Computed values

- In-Ga-Zn oxide (amorphous, 3:2:1 metal atomic ratio), 24 Ga atoms, sample 8, generated by quenching, no defect introduced: r2SCAN (remark: such values missed their lab check; a learned potential made the glass) avg. ⁷¹Ga QCC magnitude (C_Q, all sites) 14.6 MHz, average magnitude of C_Q(⁷¹Ga) for the 15 Ga atoms bonded to 4 O 15.8 MHz, average magnitude of C_Q(⁷¹Ga) for the 9 Ga atoms bonded to 5 O 12.4 MHz